{"formula": "tetragonal AuGa₃Sr", "sg": "I4mm", "case": "lattice parameters set to SrNiGa₃ values", "xc": "HSE06", "calculated VBM–CBM gap [eV]": 0.00}